Simulation summary

compound; symmetry; system; functional; remark; result
Hg2Ga2S3Se; Cm; on the lattice of In2Ga2S3Se; MS-B86bl; -; DOS within ~0.2 eV of EF 0.416 states/eV per atom
AgPdN2; R-3m; -; PBEsol; -; "DOS within ~0.2 eV of EF 0.863 states/eV per atom; average vF 2.582 10⁵ m/s; shear modulus (VRH average) 38.32 GPa; Hill-averaged Young's modulus 107.2 GPa; elastic stiffness c11 207.9 GPa; elastic stiffness c12 140.8 GPa"
anti-CdI2-type Ti2O; P-3m1; +1% uniaxial strain along [1-100]; GFN1-xTB (tight binding); -; "DOS within ~0.2 eV of EF 2.301 states/eV per atom; average vF 0.800 10⁵ m/s; E(ε) − E(0) 0.716 meV/atom; stress along the uniaxial loading direction (positive for tension) 1.726 GPa"
Hf2Ge; I4/mcm; +3% uniaxial strain along [100]; PBEsol; doubtful; DOS within ~0.2 eV of EF 0.373 states/eV per atom
Al2AgRu3Ti2; I-4m2; -; HSE06; -; DOS within ~0.2 eV of EF 0.278 states/eV per atom
NbAl3; Pm-3m; -; HSE06; -; "DOS within ~0.2 eV of EF 0.422 states/eV per atom; average vF 6.596 10⁵ m/s"
Pt2SnSe6; P-3m1; +0.5% biaxial strain in the (0001) plane; r2SCAN+D3(BJ)+SOC; -; "DOS within ~0.2 eV of EF 0.092 states/eV per atom; E(ε) − E(0) 0.592 meV/atom; half-trace of the in-plane stress tensor (compression negative) 0.788 GPa"
Ti2Hf2CN3; Cmmm; -; r2SCAN; -; DOS within ~0.2 eV of EF 0.337 states/eV per atom
Heusler InNi2Mg; -; -; TM; -; "DOS within ~0.2 eV of EF 0.607 states/eV per atom; average vF 5.575 10⁵ m/s"
KRbLiAs; F-43m; -; PBEsol; -; "DOS within ~0.2 eV of EF 0.804 states/eV per atom; average vF 0.793 10⁵ m/s"
TiPdPt; P63/mmc; -; LDA; -; DOS within ~0.2 eV of EF 0.742 states/eV per atom
SnCuNi2; I4/mmm; -; PBEsol; -; "DOS within ~0.2 eV of EF 0.572 states/eV per atom; average vF 5.195 10⁵ m/s; shear modulus (VRH average) 52.97 GPa; Hill-averaged Young's modulus 144.2 GPa; elastic stiffness c11 236.7 GPa; elastic stiffness c12 117.7 GPa"